When BaVF6 (space group R-3m, #166) is calculated with r²SCAN (remark: doubtful), the conduction-band effective mass is 7.85 m₀.